Simulation summary

Calculations on ScNbO4 (space group C2/c) with hybrid DFT (HSE06) yield an E_f of -3.2 eV atom⁻¹.
Calculations on the (101) facet of tetragonal Zr₃NbPd₂ (space group No. 123) (thickness t = 12.7 Å) with DFT-PBEsol yield a density of electronic states g(E) within roughly 0.2 eV on either side of the Fermi level of 1.159 states/eV per atom.
With DFT-PBEsol, we obtain for a Cl(O) center (5-fold site) in perovskite LaVO₃ (space group No. 62) (1/24 substitution) (remark: not the ground state) a substitution energy of 4.4 eV.
Calculations on trigonal RaCa₂As₂ (space group No. 164) with hybrid DFT (HSE06) (remark: doubtful) yield a m_h* (harmonic average over directions) of 0.562 m₀.
With hybrid DFT (HSE06), we obtain for the (010) facet of orthorhombic Ba₃Ge₄ (space group No. 71) (thickness t = 5.0 Å) a density of electronic states g(E) within roughly 0.2 eV on either side of the Fermi level of 0.634 states/eV per atom.
With MS-PBEl, we obtain for monoclinic Ag₄Cu (space group No. 15) (remark: doubtful: it includes the strain energy of another functional's geometry) an E_f of 0.1 eV atom⁻¹.
With DFT (r2SCAN), we obtain for a V(Ba)[0] center (site 2 of 2) in trigonal Ba₃Hf₂MoO₉ (space group No. 164) (30-atom supercell, referenced to the pure elements) a defect formation enthalpy ΔH_f of 4.9 eV.
With rMS-RPBEl, we obtain for the (100) facet of tetragonal SrAu₂Sn₂ (space group No. 129) (thickness t = 9.3 Å) a work function Φ of 3.7 eV.
Calculations on the (110) facet of orthorhombic Tl₂Cu₂GeTe₄ (space group No. 42) (thickness t = 12.4 Å) with HISS yield an EA of 4.3 eV.
With r2SCAN+SOC, we obtain for Sr2Ga6Al7Si (space group P1) (far pair) (remark: doubtful: it includes the strain energy of another functional's geometry) a defect pairing energy (negative when pairing is favourable) of -0.021 eV.
With DFT (r2SCAN), we obtain for Sb substituting for Ge (3-fold site) in Hf2Ge3SiN8 (space group Cm) (1 in 6) a substitution energy of 2.0 eV.
With hybrid DFT (HSE06), we obtain for orthorhombic Fr₄RbBr₅ (space group No. 71) a volume of 51 A^3/atom.
Calculations on MgMnCu2S4 (space group I-42m) with DFT-PBEsol yield a minimum optical phonon frequency ω_min at the Γ point (imaginary modes negative) of 68.08 cm-1.
With DFT-PBEsol, we obtain for the (100) facet of monoclinic Au₃Cu₇ (space group No. 12) (thickness t = 6.6 Å) an E_surf of 1.6 J/m^2.
With MACE-MPA-0 (machine-learned potential), we obtain for rhombohedral Ba₃Ca₃AsP₅ (space group No. 146) a S-wave velocity of the polycrystalline material of 2.694 km s⁻¹ and a θ_D from the mean sound velocity of 289.6 K.
Calculations on a V(Te)[0] center (next to 2 Cd and 2 Hg) in triclinic Cd₅Hg₃Se₆Te₂ (space group No. 1) (32-atom supercell, referenced to the pure elements) with r2SCAN+SOC (remark: doubtful: it includes the strain energy of another functional's geometry) yield a defect formation enthalpy ΔH_f of 1.9 eV.
Calculations on the (110) facet of tetragonal NbNiAl₂ (space group No. 123) (thickness t = 10.1 Å) with BLYP (remark: doubtful: it includes the strain energy of another functional's geometry) yield an E_surf of 1.1 J/m^2.
Calculations on a K(La) center in zircon-type LaVO₄ (1/6 substitution) with DFT-PBEsol yield a calculated energy gap between occupied and unoccupied states of 0.000 eV.
With hybrid DFT (HSE06), we obtain for an Ag(Ga)[0] center in orthorhombic SrAg₂GaSn (space group No. 44) (25-atom supercell, referenced to the pure elements) (remark: doubtful: it includes the strain energy of another functional's geometry) a defect formation enthalpy ΔH_f of 0.6 eV.
Calculations on the (101) facet of tetragonal Co₄Pt₅Ni₄ (space group No. 87) (thickness t = 10.2 Å) with DFT (r2SCAN) yield an average nearest-neighbor distance of 2.480 angstrom, a slab thickness d between the centres of the outermost atoms of 9.911 angstrom and a separation of the closest pair of atoms of 2.411 angstrom.
With optB86b-vdW, we obtain for a Se(Te) center in tetragonal PdTeI (space group No. 131) (1/8 substitution) (remark: doubtful: it includes the strain energy of another functional's geometry) a substitution energy of 0.1 eV.
Calculations on a N(C)[0] center in trigonal Ti₂TaC₂N (space group No. 164) (supercell size: 24 atoms) with DFT (r2SCAN) yield a density of electronic states g(E) within roughly 0.4 eV on either side of the Fermi level of 0.352 states/eV per atom.
Calculations on the (110) facet of cubic Bi₂Pd (space group No. 225) (thickness t = 7.2 Å) with DFT (r2SCAN) yield an E_surf of 0.5 J/m^2.
Calculations on orthorhombic ZrPt₆Zn₅ (space group No. 65) with PET-OMAD-S (machine-learned potential) yield a Hill shear modulus of 66.36 GPa, an isotropic Young's modulus in the Voigt–Reuss–Hill (VRH) scheme of 177.7 GPa, a Poisson's ratio (Hill) of 0.339, a longitudinal sound speed in the polycrystalline material of 4.257 km s⁻¹, a S-wave velocity of the polycrystalline material of 2.100 km s⁻¹ and a θ_D from the mean sound velocity of 287.1 K.
With rVV10, we obtain for a neutral Ge-on-Sn antisite (next to 3 S and 3 Se) in SnGeSSe3 (space group P3m1) (36-atom cell, from the pure elements) (remark: doubtful: it relaxed to a cell whose proportions differ from the given one's by over 8%) a defect formation enthalpy ΔH_f of 0.7 eV.
With r2SCAN+D3(BJ)-ATM, we obtain for a V(As)[0] center in rhombohedral InAl₄P₄As (space group No. 160) (supercell size: 40 atoms) (remark: doubtful: the moment doesn't fit the electron count, so bands are partly filled on this k-mesh) a calculated maximum bandgap in the neighbourhood of the Fermi energy of 0.324 eV and a calculated energy gap between occupied and unoccupied states of 0.000 eV.
With DFT-PBEsol, we obtain for AgCuTl2Cl6 (space group I4/mmm) a bulk modulus B of 33 GPa.
Calculations on C14 TiCr₂ (space group No. 194) with BEEF-vdW yield a density of electronic states g(E) within roughly 0.4 eV on either side of the Fermi level of 0.805 states/eV per atom.
Calculations on the (311) facet of cubic IrSn₂ (space group No. 225) (thickness t = 3.8 Å) with r2SCAN+SOC yield a work function Φ of 4.3 eV.
Calculations on HfZr2S2Te2Se2 (space group Cm) with TM yield a density of electronic states g(E) within roughly 0.4 eV on either side of the Fermi level of 0.205 states/eV per atom.
With DFT (LDA), we obtain for the (010) facet of orthorhombic ZrIr₆Al₅ (space group No. 65) (thickness t = 12.5 Å) a work function Φ of 5.1 eV.
With DFT-PBEsol, we obtain for a slab model of the (100) surface of Mn₃Ga₂Al₂ (slab thickness of about 8 Å, indexed in the ordered cell, Al atoms nearest the surface replaced with Sn) a density of electronic states g(E) within roughly 0.2 eV on either side of the Fermi level of 0.627 states/eV per atom, a spin polarization P close to the Fermi level of -5.93 % and a largest single-site spin moment (m_max) of 2.983 μ_B.